Calculated properties

| Crystal | Space group | System | Theory | Remark | Result | experimental value |
|---|---|---|---|---|---|---|
| 1T-CrTe₂ | - | 2D form, 1 layer | DFT (LDA) | - | DOS near EF (about ±0.2 eV) 0.727 states/eV per atom; spin polarization near the Fermi level 73.98 %; largest atomic spin magnetic moment 2.553 Bohr magnetons | - |
| Cd₅S₃SeTe | R3m, No. 160 | - | Stillinger-Weber (force field) | without LO-TO splitting | ω_max(Γ) 367 cm⁻¹ | - |
| MoPt2-type VNi₂(010) slab | - | 8.9 Å film | DFT (PBE) | - | DOS near EF (about ±0.2 eV) 1.331 states/eV per atom | - |
| ScAl₂In₃N₆(010) slab | C2/m, No. 12 | 4.7 Å film | DFT (PBEsol) | - | workfunction 4.9 eV | - |
| In₃GaS₄ | - | 2D form | DFT (PBE) | - | average nearest-neighbor distance 2.476 Å; vertical height h between the lowest and highest atoms 5.171 Å; unit-cell edge length a 3.835 Å; length of lattice vector b 6.657 Å; mean separation ⟨d⟩ between gallium and its 4 closest neighbors 2.469 Å; mean separation ⟨d⟩ between indium and its 4 closest neighbors 2.593 Å | - |
| silver subfluoride (Ag₂F) | P3̄m1, No. 164 | - | DFT (PBE) | - | DOS near EF (about ±0.4 eV) 0.129 states/eV per atom | - |
| PtSe | P4₂/m, No. 84 | - | hybrid DFT (HSE06) | - | calculated band gap 1.0 eV | - |
| Al₂CS(112̄0) slab | R3̄m, No. 166 | 8.0 Å film | DFT (PBE) | - | average nearest-neighbor distance 2.113 Å; film thickness (nucleus to nucleus) 6.780 Å; separation of the closest pair of atoms 1.976 Å | - |
| EuGe2-type BaSi₂ | - | neutral interstitial Si (Siᵢ), 54-atom cell | DFT (PBE) | - | DOS near EF (about ±0.4 eV) 0.365 states/eV per atom | - |
| PbMg₂I₃Br₃ | Pm, No. 6 | - | PBE+D3(BJ) | - | electron effective mass 0.83 m_e | - |
| Hf₃Zr₂S₃Se₇ | P3m1, No. 156 | Cl on the S site (Cl_S) (site 3 of 3), 1 in 9 | r²SCAN+D3(BJ) | doubtful: the moment doesn't fit the electron count, so bands are partly filled on this k-mesh | net spin magnetisation per cell 0.518 Bohr magnetons; largest atomic spin magnetic moment 0.067 Bohr magnetons | - |
| PdNiSi₂(010) slab | P2₁/m, No. 11 | 10.2 Å film | DFT (PBE) | - | DOS near EF (about ±0.2 eV) 0.398 states/eV per atom | - |
| InAl₂P₃ | P3m1, No. 156 | neutral missing P atom (v_P) (next to 3 Al and 1 In), 24-atom cell | LAK | - | largest atomic spin magnetic moment 0.081 Bohr magnetons | - |
| Ti₂CSn MAX phase | - | Pb on the Sn site (Pb_Sn), 1 in 8 | DFT (PBE) | - | unit-cell edge length a 3.181 Å; unit cell dimension c 13.82 Å; mean dopant-site bond length (CN = 12) 3.089 Å; per-atom volume change ΔV/V0 0.583 % | - |
| beta-Ga₂O₃(110) slab | - | 12.0 Å film | PBE0@PBE | doubtful: the cells may differ in a second way, such as a distortion that only some of them made, so their differences needn't come from the stated change | ionization potential 8.6 eV | - |
| rhombohedral GeSe | R3m | - | TPSS | doubtful: it includes the strain energy of another functional's geometry | E_form -0.3 eV/atom | GeSe (Pnma): formation enthalpy = -50.3 kJ/mol (298.15 K) |